First-principles data

compound  symmetry  system  theory  remark  result
InGaZnO$_{4}$ in the amorphous state  -  O atom (bonded to 1 In, 1 Ga and 2 Zn; 3.32 Å from the defect) at an O vacancy holding one H (charge +1; as H on metal; the missing O was bonded to 1 In and 3 Zn; nearest metals Zn at 1.9 Å, Zn at 2.0 Å, In at 2.0 Å, Zn at 2.8 Å and Zn at 3.3 Å)  r²SCAN  such values missed their lab check; a learned potential made the glass; includes a lasting rearrangement of the glass  NQCC C_Q for ¹⁷O -2.41 MHz; quadrupolar asymmetry parameter η$_{Q}$ 0.58
rhombohedral germanium monotelluride  -  nickel at the germanium position (Ni$_\text{Ge}$)  DD-RSH-CAM  -  nearest-neighbor Ni-Te distance (charge state 0) 2.76 angstrom; Ni displacement from the ideal lattice site, charge state 0 0.04 angstrom
gaseous PHF2  -  name: difluorophosphine  CCSD(T)//ωB97X-D3(BJ)  -  IP_vert 11.01 eV
substitutional hydrogen on an oxygen site, H_O, in amorphous indium gallium zinc oxide (In:Ga:Zn = 1:1:2)  -  charge: +1, H–Ga bond: 1.60 Å, H–In bond: 2.10 Å, nearest O to H: 2.83 Å  r²SCAN  a learned potential made the glass; this method's wavenumbers just missed their lab check  maximum harmonic vibrational wavenumber of H 1708 cm^-1; net Bader charge of H -0.42 e
amorphous ternary oxide containing indium and zinc in a mole ratio of 1 to 2  -  O atom (bonded to 2 In and 2 Zn; 3.07 Å from the defect) (the lower in coupling of 2 such) at interstitial H (charge -1; as a hydroxyl; nearest metals Zn at 2.4 Å, In at 2.4 Å, In at 2.8 Å, Zn at 3.0 Å and In at 3.0 Å)  r²SCAN  such values missed their lab check; a learned potential made the glass; it may ionize in a larger cell; metals trap two of the electrons, and in HSE06 such forms are almost never as stable as charge +1; the sign means little, as η is near 1  NQCC C_Q for ¹⁷O -1.88 MHz; quadrupolar asymmetry parameter η$_{Q}$ 0.93
homoepitaxial Ru adatom on hcp Ru(10$\bar{1}$2)  -  bulk-truncated surface, most stable termination  r2SCAN + transition-state theory with r2SCAN vibrations  this method missed its lab check; uses lower magnetic states in which it wasn't relaxed  log10 of the single-defect diffusivity transverse to [010] in cm² s⁻¹ at 300 °C -18.3; log10 δD_s (cm³/s) at 100 °C, ⊥ [010] -39.0; log10 δD_s (cm³/s) at 300 °C, ⊥ [010] -28.7; log10 δD_s (cm³/s) at 400 °C, ⊥ [010] -25.8
Ge-Ge bond-breaking attack of OH⁻(aq) on the GeH(OH)$_{2}$-GeH$_{3}$ cluster model of germanium  -  3 added explicit waters, c(etchant) = 1 mol/L, along the associative path  r2SCAN-D4/SMD//B3LYP-D4  this method missed its lab check; the change with temperature is unreliable; ωB97M-V's barriers for Ge and SiGe are far above those from measured etch rates  log10(k$_{Eyring}$/s⁻¹) per bond at 80 °C with 1 mol/L etchant 2.1
amorphous ternary oxide containing indium and zinc in a mole ratio of 1 to 3  -  O atom (bonded to 1 In and 4 Zn; 2.99 Å from the defect) at an O vacancy (charge 0; the missing O was bonded to 1 In and 3 Zn; nearest metals Zn at 1.7 Å, Zn at 1.9 Å, In at 2.2 Å, Zn at 2.4 Å and Zn at 3.1 Å)  r²SCAN  not checked against measurements; a learned potential made the glass; it may ionize in a larger cell; with the core hole its sign may differ  initial-state O 1s core-level shift (CLS) from the mean O binding energy in the defect-free film 0.57 eV; initial-state oxygen 1s core-electron binding energy minus that of the same atom without the defect 0.24 eV
adsorbed RuF5 on Al-terminated RuAl(100)  -  -  detailed balance with unit sticking on r2SCAN+rVV10//rev-vdW-DF2  the same calculation in rev-vdW-DF2 missed its lab check on binding energies  log10 of the desorption rate constant in s⁻¹ at 200 °C -78.7; log10 of the desorption rate constant in s⁻¹ at 300 °C -61.8; log10 of the desorption rate constant in s⁻¹ at 400 °C -49.9
amorphous ternary oxide containing indium and gallium in a mole ratio of 1 to 2  -  In atom (bonded to 5 O; 2.71 Å from the defect) at an O vacancy (charge +2; the missing O was bonded to 1 In and 2 Ga; nearest metals Ga at 1.8 Å, Ga at 2.2 Å, In at 2.7 Å, Ga at 3.5 Å and Ga at 3.5 Å)  HSE06 on r2SCAN geometries  such values missed their lab check, which had only other elements; a learned potential made the glass; includes a lasting rearrangement of the glass  ¹¹⁵In nuclear quadrupole coupling constant (C_Q) 363 MHz
In$_{2}$O$_{3}$ in the amorphous state  -  O atom (neighbours In at 2.08 Å (which has 5 O), In at 2.09 Å (6 O), In at 2.21 Å (5 O); 3.61 Å from the defect) at an O vacancy (charge 0; the missing O was bonded to 3 In; nearest metals In at 1.9 Å, In at 2.4 Å, In at 3.1 Å, In at 3.7 Å and In at 3.8 Å)  HSE06 on r2SCAN geometries  such values missed their lab check; a learned potential made the glass; the structure isn't a minimum in HSE06; it may ionize in a larger cell; includes a lasting rearrangement of the glass  NQCC C_Q for ¹⁷O 4.86 MHz; quadrupolar asymmetry parameter η$_{Q}$ 0.37
isolated neutral Ar–Ni diatomic system  -  lowest electronic state found, relative to the separated-atom limit  scalar-relativistic MP2  not checked against measurements; less sure, as one determinant describes the pair poorly  E$_{int}$ at R = 1.8 Å 1.894 eV; E$_{int}$ at R = 2.4 Å 0.125 eV; E$_{int}$ at R = 2.6 Å 0.054 eV
gas-phase dissociation Ir(C5Me5)(CO)2⁻ → Ir(CO)2⁻ + C5Me5  -  -  ωB97M-V//ωB97X-D3(BJ)  not checked against measurements; the ion is at best metastable; a dipole-bound anion wouldn't show in this basis  energy of dissociation at 0 K 2.35 eV
CuAl$_{2}$ (copper dialuminide)  I4/mcm  phosphorus interstitial (P$_\text{i}$), additional low-lying site, P located 1.54 Å from the nearest unrelaxed Al position and adjacent to 5 Al and 2 Cu, host Al relaxed away from the lattice sites  r²SCAN  -  energy quantum of the softest of the three localised phosphorus vibrations with the host held fixed 21 meV; energy quantum of the second-highest of the three localised phosphorus vibrations with the host held fixed 38 meV; energy of the highest of the three local vibrational modes of P in a frozen host lattice 50 meV
wurtzite AlN  P63mc  C on N's site next to interstitial H, in its lowest form at each charge  HSE06  the pair may not be bound; not checked against measurements  CTL (0/-2) referenced to the valence band edge, cell volume changed hydrostatically by -1.5% 4.508 eV; CTL (0/-2) referenced to the valence band edge, cell volume changed hydrostatically by +1.5% 4.431 eV; (0/-2) charge transition level above the VBM at -2% biaxial strain in the (001) plane 4.699 eV; (0/-2) charge transition level above the VBM at +2% biaxial strain in the (001) plane 4.214 eV; defect level E(0/-2) − E$_{v}$ in the most stable orientation, uniaxially stressed along [100] to -1% strain 4.523 eV; defect level E(0/-2) − E$_{v}$ in the most stable orientation, uniaxially stressed along [100] to +1% strain 4.438 eV
OH-terminated m-HfO$_{2}$($\bar{1}$11) (terminal OH: 2.3 nm⁻², bridging OH: 2.3 nm⁻²)  -  surface Hf atom (bonded to 6 O, and to N of the adsorbate; 1.6 Å below the adsorbate-free surface's top heavy atom) beside the adsorbed product of the step O-H* + SiMe2(NMe2)2 → O-SiMe2(NMe2)* + HNMe2, 0.76 nm⁻² coverage  HSE06 ΔSCF on r2SCAN+rVV10 geometries  its lab check passed, but had no case like this; the product may have lower forms; less sure for a transition metal in a compound  ΔBE(Hf 4f7/2) vs. the substrate peak 0.22 eV
clean C54-TiSi$_{2}$(001)  -  C atom (in CH3; bonded to 3 H, and to Si of the surface) of reacted InMe3 (split into C2H6In (on Si and Ti) and CH3 (on Si)), 0.64 nm⁻² coverage  r2SCAN+rVV10  the thin slab distorts; the surface is metastable, as it has a lower form; other products may be lower  smallest bond length d(C–H) 1.09 angstrom; C-H bond length (max) 1.11 angstrom; distance from adsorbate C to the bonded surface Si atom 1.94 angstrom; height z (z = 0 at the top heavy atom of the adsorbate-free surface) 2.0 angstrom
4H-SiC(0001), with one OH on each top Si atom  -  ordered monolayer of the silanetriol C18H40O3Si (O-H* + R-Si(OH)3 → O-Si(OH)2R* + H2O, R = octadecyl), 4.88 molecules/nm², 2 per cell  BEEF-vdW on rev-vdW-DF2 geometries  this kind of calculation missed its lab check; on the hexagonally stacked one of this polytype's two terraces; such changes were mostly too negative; the silanes aren't cross-linked  work function change upon coating (vacuum level shift, no band bending) 0.86 eV
gaseous TaCl4(NHMe)  -  name: tetrachloro(methylamido)tantalum  B2GP-PLYP-D3(BJ)//ωB97X-D3(BJ)  not checked against measurements  IP_vert 10.07 eV; adiabatic ionization energy 8.87 eV; EA_v 1.77 eV; adiabatic EA 2.03 eV; vertical detachment energy of the anion 2.30 eV
a-Al$_{2}$O$_{3}$/a-InGaZnO$_{4}$ interface with a nearby oxygen vacancy  -  d = 2.4 Å from interface 1 into a-InGaZnO$_{4}$, first shell 2 Ga / 1 Zn  r²SCAN  one site in one model; shallow levels aren't counted; a nearby site is lower; a lower state of another sort isn't counted; a lower structure may be missing  charge state stable throughout the band gap of amorphous InGaZnO$_{4}$ 2 e
OH-terminated α-quartz SiO$_{2}$(0001) with 9.7 geminal OH groups per nm²  -  ordered monolayer of the aminosilane C16H37NSi (O-H* + R-SiMe2(NMe2) → O-SiMe2R* + HNMe2, R = dodecyl), 2.44 molecules/nm², 2 per cell  optB88-vdW on rev-vdW-DF2 geometries  this kind of calculation missed its lab check; such changes were mostly too negative  work function change upon coating (vacuum level shift, no band bending) -0.98 eV
isolated neutral Cr–Pt diatomic system  -  lowest electronic state found, relative to the separated-atom limit  scalar-relativistic PBE0  not checked against measurements; lacks spin-orbit coupling, which matters here  E$_{int}$ at R = 1.6 Å 5.737 eV; E$_{int}$ at R = 1.8 Å 0.388 eV; E$_{int}$ at R = 2 Å -1.697 eV
reaction Al(C2H5)2(Cp)* → Al(C2H5)2* + (Cp)* on Al/Ni-terminated NiAl(110)  -  -  rev-vdW-DF2  this method missed its lab check; no saddle was found on the path  peak energy of the proposed reaction pathway with respect to the adsorbed reactant 0.12 eV; apparent barrier along the proposed path, referenced to the gas-phase reactant -1.24 eV
TiO$_{2}$ (rutile phase, 8-f.u. supercell, 1 Ti replaced with Ge)  -  (101)-oriented film, in-plane lattice constants fixed to those of RuO$_{2}$, space group P$\bar{1}$  LDA  not checked against measurements  strain energy with respect to the stress-free structure 8.8 meV per formula unit; average in-plane stress (tensile positive) -3.7 GPa; in-plane epitaxial strain applied through basal lattice constant a (positive for tension) -2.26 %; in-plane strain ε$_{c}$ imposed through lattice constant c (tensile > 0) 5.53 %
the reaction MoO2F2(g) + 3 CH3CH(CH3)OH(g) → Mo(s) + 3 CH3C(CH3)O(g) + 2 H2O(g) + 2 HF(g)  -  -  RPBE//rev-vdW-DF2  this method missed its lab check, putting depositions too far uphill  electronic energy of reaction 2.49 eV; reaction free energy at 200 °C with each gas at 1 bar -0.01 eV; reaction free energy at 300 °C with each gas at 1 bar -0.48 eV; reaction free energy at 400 °C with each gas at 1 bar -0.95 eV
polar orthorhombic (Pca21) ZrO2 with Gd on 6.25% of the cation sites and compensating vacancies on 1.56% of the O sites  -  clamped to the polar phase's (001) plane at -2% biaxial strain, in its own lowest orientation, one quasi-random Zr30Gd2O63 cell  r2SCAN+rVV10  not checked against measurements  relative energy with respect to the ferroelectric Pca2_1 film -25.3 meV per formula unit
removal of one bromine atom from an isolated BF$_{2}$Br molecule to leave BF$_{2}$  -  -  CCSD(T)//ωB97X-D3(BJ)  not checked against measurements  0 K bond dissociation energy 4.37 eV
gas-phase dissociative ionization e⁻ + SnMe(NMe2) → Sn(NMe2)⁺ + CH3 + 2 e⁻  -  -  CCSD(T)//ωB97X-D3(BJ)  not checked against measurements  thermodynamic energy threshold E$_{thr}$ at 0 K 8.76 eV
gas-phase dissociative electron attachment e⁻ + HMe-amd → CH3NCCH3⁻ + NHMe  -  parent molecule: N,N'-dimethylacetamidine  ωB97M-V//ωB97X-D3(BJ)  not checked against measurements  thermodynamic energy threshold E$_{thr}$ at 0 K 3.30 eV
the gas-phase reaction Te(SiMe3)2 + H2O → Te(SiMe3)(OH) + SiHMe3  -  -  PBE0-D3(BJ)  not checked against measurements; the barrier from the reactants' complex may be much higher  one-step activation enthalpy at 298 K relative to the separated reactants 294.6 kJ/mol; entropy of activation at 298 K and 1 bar (elementary step, from separated reactants) -131 J/(mol K)
the gas-phase reaction NiCp2 → NiCp + Cp  -  -  ωB97M(2)//PBE0-D3(BJ)  not checked against measurements  enthalpy change for the reaction at 298 K 365.4 kJ/mol
TiN(111), with a full layer of O in the places of the next N, and H on one O in three  -  reaction O-H* + RuCpEt(CO)2 → O-Ru(C5H5)(CO)2* + C2H6 (RuCpEt(CO)2 = dicarbonyl(cyclopentadienyl)(ethyl)ruthenium), 0.93 nm² cell  r2SCAN+rVV10  -  length of the Ru-O bond created by the reaction, measured in the product 2.22 angstrom